amorphous Al2O3 with 7.2 OH per nm², reaction O-H* + MoO2Cl2 → O-MoO2Cl* + HCl at a full inhibitor layer of trichloro(propyl)silane (bound by Si(nPr)Cl3 + H* → SiC3H7Cl2* + HCl; 2.7 per nm²), less one molecule per cell,, 1.11 nm² cell
functional: HSE06-D3(BJ)//r²SCAN+rVV10
remark: not checked against measurements; a higher saddle may lie on the way; one patch of a glass that a learned potential made; the slab has a lower form
saddle-point energy relative to the isolated reactants: -0.48 eV
E_a from the adsorbed state: 0.80 eV

porous OSG (SiCOH) with CH3/Si = 2/3 (Si27C18O45H54 cell), reaction Si-CH3 + NH3 → Si-NH2 + CH4 of one molecule with one Si-CH3 bond, attack on Si bonded to 3 O and 1 C, cleaving one typical 1.84 Å bond to C that carries 3 H and 1 Si, at 111°, 111° and 112° to that bond
functional: rev-vdW-DF2 on r²SCAN+rVV10 geometries
remark: barely checked against measurements; the glass is a bond-switching model; probably about 0.2 eV too low, to judge by coupled cluster on molecules
energy of the transition state with respect to the separated reactants (free molecule and glass): 2.21 eV
activation energy relative to the molecule's lowest-energy state next to the bond: 2.47 eV

amorphous SiO2 with 4.1 OH/nm², reaction O-[C4H12NSi]* + Hf(OtBu)4 → O-Hf(OtBu)3* + [C4H12NSi]OtBu (Hf(OtBu)4 = tetrakis(tert-butoxo)hafnium) at a full inhibitor layer of bis(dimethylamino)dimethylsilane (bound by SiMe2(NMe2)2 + H* → SiC4H12N* + C2H7N; 2.1 per nm²), lateral cell area: 1.45 nm²
functional: optB88-vdW//r²SCAN+rVV10
remark: not checked against measurements; one patch of a glass that a learned potential made; the slab has a lower form
saddle-point energy relative to the isolated reactants: 1.71 eV
ΔE, separated reactants → adsorbed products: 1.03 eV
overall energy change of reaction from isolated reactants to isolated products: 0.10 eV

amorphous TiO2 with 4.1 OH/nm², reaction Ru(PhEt)(Et-chd) → Ru(PhEt)* + Et-chd (Ru(PhEt)(Et-chd) = (1-ethyl-1,4-cyclohexadiene)(ethylbenzene)ruthenium), lateral cell area: 1.46 nm²
functional: r²SCAN+rVV10
remark: this method missed its lab check on barriers; a higher saddle may lie on the way; a lower path may exist; its electronic state is in doubt; may be too low, as electrons probably enter the slab's coarsely sampled conduction band; one patch of a glass that a learned potential made
saddle-point energy relative to the isolated reactants: -0.18 eV

amorphous WO3 with 4.1 OH per nm² (a model of tungsten's native oxide), reaction Ru(tmm)(CO)3 → Ru(tmm)(CO)2* + CO (Ru(tmm)(CO)3 = tricarbonyl(trimethylenemethane)ruthenium) at a full inhibitor layer of butylphosphonic acid (bound by BuPO3H2 + OH* → PC4H10O3* + H2O; 1.4 per nm²), less one molecule per cell,, 1.46 nm² cell
functional: rev-vdW-DF2//r²SCAN+rVV10
remark: not checked against measurements; an unconfirmed saddle; one patch of a glass that a learned potential made
saddle-point energy relative to the isolated reactants: 1.00 eV
E_a from the adsorbed state: 1.62 eV
transition-state energy difference between the inhibited and uninhibited surfaces (inhibited − uninhibited, each at its best site): -0.07 eV

bare W(110), reaction Hf(NEtMe)4 → C12H31HfN4* + H* (by C-H scission; Hf(NEtMe)4 = tetrakis(ethylmethylamido)hafnium) at a full inhibitor layer of (dimethylamino)trimethylsilane (bound by SiMe3(NMe2) → SiC5H14N* + ½ H2; 2.0 per nm²), 1.48 nm² cell
functional: r²SCAN+rVV10
remark: not checked against measurements; the inhibitors move aside, over an unknown barrier
saddle-point energy relative to the isolated reactants: 0.59 eV
E_a from the adsorbed state: 1.37 eV
transition-state energy difference between the inhibited and uninhibited surfaces (inhibited − uninhibited, each at its best site): 4.00 eV
ΔE, separated reactants → adsorbed products: -0.63 eV

borophosphosilicate glass with three B and two P to 14 Si (modelled as Si28B6P4O75), reaction P=O + HF → P(F)-OH of one molecule with one P=O bond, at one 1.45 Å bond picked as typical, with the attacked P bonded to O at 1.45, O at 1.57, O at 1.57 and O at 1.58 Å, and the double bond's O to P at 1.45 Å, the 1st of 2 such
functional: rev-vdW-DF2 on r²SCAN+rVV10 geometries
remark: barely checked against measurements; the glass is a bond-switching model; probably about 0.2 eV too low, to judge by coupled cluster on molecules
energy of the transition state with respect to the separated reactants (free molecule and glass): 0.33 eV
activation energy relative to the molecule's lowest-energy state next to the bond: 0.92 eV

amorphous Si3N4 film surface with NH2 and NH site densities of 4.3 and 4.3 nm⁻², respectively, reaction [C5H7O2]* + Mo(cht)(CO)3 → [C5H7O2]Mo(cht)(CO)2* + CO (Mo(cht)(CO)3 = tricarbonyl(cycloheptatriene)molybdenum) at a full inhibitor layer of acetylacetone (enol) (bound by Hacac + NH2* → C5H7O2* + NH3; 3.4 per nm²), lateral cell area: 1.16 nm²
functional: HSE06-D3(BJ)//r²SCAN+rVV10
remark: not checked against measurements; an unconfirmed saddle; its edge-sharing tetrahedra may be unusually reactive; one patch of a glass that a learned potential made; the slab has a lower form
saddle-point energy relative to the isolated reactants: 0.83 eV
E_a from the adsorbed state: 1.48 eV

amorphous MoO3 with 4.1 × 10¹⁴ OH/cm² (model of Mo native oxide), reaction [C6H5N]H* + MoO2Cl2 → [C6H5N]MoO2Cl* + HCl at a full inhibitor layer of aniline (bound by aniline + OH* → C6H6N* + H2O; 2.7 per nm²), less one molecule per cell,, lateral cell area: 1.46 nm²
functional: rev-vdW-DF2//r²SCAN+rVV10
remark: not checked against measurements; a structure isn't fully relaxed; from a constrained structure, not a true saddle; one patch of a glass that a learned potential made
saddle-point energy relative to the isolated reactants: 0.68 eV
E_a from the adsorbed state: 1.56 eV

clean Mo(110), reaction MoCp2H2 → MoH(C5H5)2* + H* (MoCp2H2 = bis(cyclopentadienyl)dihydridomolybdenum) at a full inhibitor layer of acetic acid (bound by AcOH → C2H3O* + O* + ½ H2; 3.9 per nm²), lateral cell area: 1.54 nm²
functional: optB88-vdW//r²SCAN+rVV10
remark: not checked against measurements; a higher saddle may lie on the way; a spectator ligand has slipped on or left its metal
saddle-point energy relative to the isolated reactants: -0.11 eV
E_a from the adsorbed state: 0.13 eV
transition-state energy difference between the inhibited and uninhibited surfaces (inhibited − uninhibited, each at its best site): 2.65 eV

amorphous HfO2 with 6.7 OH per nm², reaction O-H* + Hf(NMe2)4 → O-Hf(NMe2)3* + HNMe2 (Hf(NMe2)4 = tetrakis(dimethylamido)hafnium) at a full inhibitor layer of hexamethyldisilazane (bound by SiMe3(NHSiMe3) + H* → SiC3H9* + SiC3H11N; 2.5 per nm²), less one molecule per cell,, 1.19 nm² cell
functional: rev-vdW-DF2//r²SCAN+rVV10
remark: not checked against measurements; from a constrained structure, not a true saddle; one patch of a glass that a learned potential made; the top may be a constrained point on the way into the layer
saddle-point energy relative to the isolated reactants: -0.60 eV
transition-state energy difference between the inhibited and uninhibited surfaces (inhibited − uninhibited, each at its best site): 1.07 eV

clean Cu(111), reaction [C6H13S]* + Hf(NMe2)4 → NMe2* + [C6H13S]Hf(NMe2)3 (Hf(NMe2)4 = tetrakis(dimethylamido)hafnium) at a full inhibitor layer of hexanethiol (bound by HexSH → C6H13S* + ½ H2; 6.1 per nm²), less one molecule per cell,, lateral cell area: 1.48 nm²
functional: optB88-vdW//r²SCAN+rVV10
remark: not checked against measurements; from a constrained structure, not a true saddle
saddle-point energy relative to the isolated reactants: 5.06 eV
E_a from the adsorbed state: 5.87 eV

phosphosilicate glass (PSG) with P:Si = 1:8 (Si32P4O74 model), reaction P-O + NH3 → P-NH2 + H-O of one molecule with one P-O bond, lowest obtained in a survey of bonds of the same type
functional: rev-vdW-DF2 on r²SCAN+rVV10 geometries
remark: barely checked against measurements; the glass is a bond-switching model; probably about 0.2 eV too low, to judge by coupled cluster on molecules; a higher saddle may lie on the way
energy of the transition state with respect to the separated reactants (free molecule and glass): 0.92 eV

bare TiN(100), reaction [C5H7O2]* + Mo(MeCp)(CO)2(NO) → [C5H7O2]Mo(MeCp)(CO)(NO)* + CO (Mo(MeCp)(CO)2(NO) = dicarbonyl(methylcyclopentadienyl)(nitrosyl)molybdenum) at a full inhibitor layer of acetylacetone (enol) (bound by Hacac → C5H7O2* + ½ H2; 3.4 per nm²), less one molecule per cell,, 1.78 nm² cell
functional: rev-vdW-DF2//r²SCAN+rVV10
remark: not checked against measurements; an unconfirmed saddle
saddle-point energy relative to the isolated reactants: 1.71 eV
E_a from the adsorbed state: 2.15 eV

a-Sc2O3, reaction Sc-O + H2O → Sc-OH + H-O of one molecule with one Sc-O bond, at one 2.11 Å bond picked for a low transition state and for a low product, with the attacked Sc bonded to 6 O, and the leaving O to 4 Sc at angles of 101°, 104° and 113° to the bond
functional: rev-vdW-DF2 on r²SCAN+rVV10 geometries
remark: barely checked against measurements; a learned potential made the glass; probably about 0.2 eV too low, to judge by coupled cluster on molecules; the search is unsure in glasses with a metal; the attacked bond doesn't fully break
energy of the transition state with respect to the separated reactants (free molecule and glass): 0.04 eV
activation energy relative to the molecule's lowest-energy state next to the bond: 0.58 eV

hydrogenated a-SiCN containing 39 atom % H (Si36N22C28H54 supercell), reaction Si-N + HCl → Si-Cl + H-N of one molecule with one Si-N bond, for one typical Si–N bond of length 1.77 Å, Si bound to 1 N and 3 C, departing N bound to 3 Si, Si–N–Si angles of 113° and 119° to this bond
functional: r²SCAN+rVV10
remark: barely checked against measurements; the glass is a bond-switching model; probably about 0.2 eV too low, to judge by coupled cluster on molecules; the highest of 2 saddles
energy of the transition state with respect to the separated reactants (free molecule and glass): 1.11 eV
activation energy relative to the molecule's lowest-energy state next to the bond: 1.51 eV

bare Ru(0001), reaction Ru(tmm)(CO)3 → Ru(tmm)(CO)3* (between the inhibitors; Ru(tmm)(CO)3 = tricarbonyl(trimethylenemethane)ruthenium) at a full inhibitor layer of 1,2,4-triazole (bound by triazole → C2H3N3*; 3.8 per nm²), less one molecule per cell,, 1.57 nm² cell
functional: rev-vdW-DF2//r²SCAN+rVV10
remark: not checked against measurements; the inhibitors move aside, over an unknown barrier; the top may be a constrained point on the way into the layer
saddle-point energy relative to the isolated reactants: -0.21 eV
E_a from the adsorbed state: 0.44 eV

amorphous sp²-bonded BN, reaction B-N + NH3 → B-NH2 + H-N of one molecule with one B-N bond, at one 1.51 Å bond picked for a low transition state and for a low product, with the attacked B bonded to 3 N, and the leaving N to 3 B at angles of 105° and 135° to the bond
functional: rev-vdW-DF2 on r²SCAN+rVV10 geometries
remark: barely checked against measurements; the glass is a bond-switching model; probably about 0.2 eV too low, to judge by coupled cluster on molecules; the highest of 2 saddles
energy of the transition state with respect to the separated reactants (free molecule and glass): -0.51 eV

fluorosilicate glass (SiOF) with 7% F (modelled as Si36F8O68), reaction Si-F + NH3 → Si-NH2 + HF of one molecule with one Si-F bond, lowest found in a search over such bonds
functional: PBE0-D3(BJ) on r²SCAN+rVV10 geometries
remark: barely checked against measurements; the glass is a bond-switching model; probably about 0.2 eV too low, to judge by coupled cluster on molecules
energy of the transition state with respect to the separated reactants (free molecule and glass): 0.54 eV

a-Na2Si2O5, reaction Na-O + H2O → Na-OH + H-O of one molecule with one Na-O bond, average of 3 typical bonds
functional: PBE0-D3(BJ) on r²SCAN+rVV10 geometries
remark: barely checked against measurements; a learned potential made the glass; probably about 0.2 eV too low, to judge by coupled cluster on molecules; the search is unsure in glasses with a metal; many such bonds gave no path; at some sites the attacked bond doesn't fully break
energy of the transition state with respect to the separated reactants (free molecule and glass): 0.58 eV